First-principles data

r²SCAN ΔSCF on r²SCAN+rVV10 geometries gives a surface Ge atom (bonded to 3 Ge, and to N of the adsorbate; 0.7 Å below the adsorbate-free surface's top heavy atom) beside intact adsorbed N2H4 on pristine p(2×2)-reconstructed Ge(100) with buckled dimers (at a coverage of 0.78/nm²) (remark: a 3p hole stands in for the 3d one) a Ge 3d5/2 core ionization energy (relative to the vacuum level of the surface with no adsorbate, calibrated using one experimental peak) of 34.16 eV, a Ge 3d5/2 relative binding energy (substrate line set to zero) of 0.36 eV, an initial-state contribution to the substrate-referenced germanium 3d5/2 binding-energy shift of 0.20 eV and a final-state (screening) contribution to the Ge 3d5/2 binding energy shift from the substrate line of 0.16 eV.